{"compound": "CO2/Mo(110), clean surface", "system": "coverage 0.89 per nm², reacted: split into O (on Mo) and CO (on Mo), 1 C-O bond opened", "method": "vdW-DF2", "remark": "the same calculation in r2SCAN+rVV10 missed its lab check; other products may be lower", "reactive adsorption energy from the gas (negative if exothermic) [eV]": -2.59}
{"compound": "In(NMe2)3 adsorbed on α-cristobalite SiO2(101) with 4.9 single silanols per nm²", "system": "coverage 0.61 per nm², reacted: InC6H20N3 (with H2 from the surface, on O)", "method": "r2SCAN+rVV10", "remark": "this method missed its lab check; counts from the monomer, though the vapour can be largely dimers", "reactive adsorption energy from the gas (negative if exothermic) [eV]": -3.84}
{"compound": "XeF2 on the 2×1 reconstructed Ge(100) surface terminated by one Cl per dimer atom", "system": "coverage 0.78 per nm², reacted: split into Xe (unbound) and 2 × F (on Ge), 2 Xe-F bonds opened", "method": "RPBE-D3//r2SCAN+rVV10", "remark": "not checked against measurements; other products may be lower", "reactive adsorption energy from the gas (negative if exothermic) [eV]": -4.49}
{"compound": "adsorbed Br2 on Si(111):H with every surface Si site bearing one H", "system": "coverage 0.87 per nm², reacted: split into 2 × Br (on Si), 1 Br-Br bond opened", "method": "r2SCAN+rVV10", "remark": "not checked against measurements; other products may be lower", "reactive adsorption energy from the gas (negative if exothermic) [eV]": -1.94}
{"compound": "SOCl2/a-HfO2 with 6.7 surface OH groups per nm²", "system": "coverage 0.84 per nm², reacted: split into SO2Cl (with O from the surface, on Hf) and Cl (on Hf), 1 S-Cl bond opened", "method": "r2SCAN+rVV10", "remark": "not checked against measurements; one small patch, and a learned potential made the glass; other products may be lower", "reactive adsorption energy from the gas (negative if exothermic) [eV]": -1.93}
{"compound": "SiH3/Ru(0001), clean surface", "system": "coverage 0.99 per nm², reacted: split into SiH (on Ru) and 2 × H (on Ru), 2 Si-H bonds opened", "method": "vdW-DF2", "remark": "the same calculation in r2SCAN+rVV10 missed its lab check; other products may be lower", "reactive adsorption energy from the gas (negative if exothermic) [eV]": -3.13}
{"compound": "SiHCl3 on bare beta-Ga2O3(010)", "system": "coverage 0.73 per nm², reacted: split into SiHCl2 (on Ga and O) and Cl (on Ga), 1 Si-Cl bond opened", "method": "rev-vdW-DF2//r2SCAN+rVV10", "remark": "not checked against measurements; the surface is metastable, as it has a lower form; other products may be lower", "reactive adsorption energy from the gas (negative if exothermic) [eV]": -2.89}
{"compound": "B2H6/a-Al2O3 with 7.2 surface OH groups per nm²", "system": "coverage 0.90 per nm², reacted: 1 of its B on 1 O, rearranged, and in the adsorbate 1 B-H bond opened", "method": "ωB97M-V//r2SCAN+rVV10", "remark": "not checked against measurements; one small patch, and a learned potential made the glass; the surface is metastable, as it has a lower form; other products may be lower", "reactive adsorption energy from the gas (negative if exothermic) [eV]": -0.94}
{"compound": "SiF2 adsorbed on bare NiSi(010), in the setting Pnma, whose b is the shortest axis", "system": "coverage 0.89 per nm², reacted: split into SiF (on Ni and Si) and F (on Si), 1 Si-F bond opened", "method": "r2SCAN+rVV10", "remark": "not checked against measurements; the thin slab distorts; the surface is metastable, as it has a lower form; other products may be lower", "reactive adsorption energy from the gas (negative if exothermic) [eV]": -3.14}
{"compound": "ZnMe2 adsorbed on bare amorphous InGaZnO4", "system": "coverage 0.86 per nm², reacted: split into ZnCH3 (on O) and CH3 (on In), 1 Zn-C bond opened", "method": "r2SCAN+rVV10", "remark": "not checked against measurements; one small patch, and a learned potential made the glass; other products may be lower", "reactive adsorption energy from the gas (negative if exothermic) [eV]": -2.53}
{"compound": "AcOH/W(110) (clean surface)", "system": "coverage 0.88 per nm², reacted: split into C2H4O (on W) and O (on W), 1 C-O bond opened", "method": "rev-vdW-DF2", "remark": "the same calculation in r2SCAN+rVV10 missed its lab check; other products may be lower", "reactive adsorption energy from the gas (negative if exothermic) [eV]": -2.84}
{"compound": "SiH(NMe2)3 adsorbed on bare θ-TaN(0001), ending in Ta", "system": "coverage 1.12 per nm², reacted: split into SiC6H17N3 (on Ta) and 2 × H (on Ta), 1 Si-H and 1 C-H bonds opened", "method": "vdW-DF2", "remark": "the same calculation in r2SCAN+rVV10 missed its lab check; the surface is metastable, as it has a lower form; other products may be lower", "reactive adsorption energy from the gas (negative if exothermic) [eV]": -4.10}
{"compound": "Hf(OEt)4 adsorbed on 4H-SiC(0001), with one OH on each top Si atom", "system": "coverage 0.56 per nm², reacted: HfC8H21O4 (with H from the surface, on O)", "method": "RPBE-D3//r2SCAN+rVV10", "remark": "not checked against measurements; an idealized termination; counts from the monomer, though the vapour can be largely dimers; other products may be lower", "reactive adsorption energy from the gas (negative if exothermic) [eV]": -1.41}
{"compound": "SiMe3Cl adsorbed on bare rutile TiO2(110)", "system": "coverage 0.87 per nm², reacted: split into SiC3H9 (on O) and Cl (on Ti), 1 Si-Cl bond opened", "method": "ωB97M-V//r2SCAN+rVV10", "remark": "not checked against measurements; depends on the slab's thickness; other products may be lower", "reactive adsorption energy from the gas (negative if exothermic) [eV]": -1.85}
{"compound": "Ni(CO)4 adsorbed on bare NiAl(110)", "system": "coverage 1.08 per nm², reacted: split into NiC3O3 (on Al and Ni) and CO (on Ni), 1 Ni-C bond opened", "method": "r2SCAN+rVV10", "remark": "this method missed its lab check; other products may be lower", "reactive adsorption energy from the gas (negative if exothermic) [eV]": -2.48}
{"compound": "Hf(NEtMe)4 adsorbed on hydroxylated bixbyite Y2O3(111), with 3.1 bridging OH per nm²", "system": "coverage 0.52 per nm², reacted: HfC12H33N4 (with H from the surface, on O and Y)", "method": "r2SCAN+rVV10", "remark": "not checked against measurements; other products may be lower", "reactive adsorption energy from the gas (negative if exothermic) [eV]": -2.33}
{"compound": "NF3 adsorbed on hydroxylated wurtzite ZnO(10-10), with 3.0 terminal OH, 3.0 bridging OH and 3.0 H2O per nm²", "system": "coverage 0.75 per nm², reacted: split into NO (with O from the surface, unbound), 2 × F (unbound) and F (on Zn), 3 F-N bonds opened", "method": "HSE06-D3//r2SCAN+rVV10", "remark": "not checked against measurements; other products may be lower", "reactive adsorption energy from the gas (negative if exothermic) [eV]": -3.50}
{"compound": "otherwise bare GaN(10-10) surface with adsorbed acetylacetone enol", "system": "coverage 1.01 per nm², reacted: split into C5H7O2 (on Ga) and H (on N), 1 O-H bond opened", "method": "RPBE-D3//r2SCAN+rVV10", "remark": "not checked against measurements; other products may be lower", "reactive adsorption energy from the gas (negative if exothermic) [eV]": -3.03}
{"compound": "O3/Co(0001), clean surface", "system": "coverage 1.19 per nm², reacted: split into 3 × O (on Co), 2 O-O bonds opened", "method": "vdW-DF2", "remark": "the same calculation in r2SCAN+rVV10 missed its lab check; other products may be lower", "reactive adsorption energy from the gas (negative if exothermic) [eV]": -9.14}
{"compound": "Sn(NMe2)4 adsorbed on bare Si0.5Ge0.5(100), with buckled dimers (p(2×2))", "system": "coverage 0.82 per nm², reacted: split into SnC6H18N3 (on Ge and Si) and C2H6N (on Si), 1 Sn-N bond opened", "method": "r2SCAN+rVV10", "remark": "this method missed its lab check; one random arrangement of the alloy; other products may be lower", "reactive adsorption energy from the gas (negative if exothermic) [eV]": -5.20}
{"compound": "Cl2 on O-precovered Ir(111) (quarter monolayer, fcc hollows, 2×2 periodicity)", "system": "coverage 0.98 per nm², reacted: split into 2 × Cl (on Ir), 1 Cl-Cl bond opened", "method": "r2SCAN+rVV10", "remark": "not checked against measurements; other products may be lower", "reactive adsorption energy from the gas (negative if exothermic) [eV]": -3.27}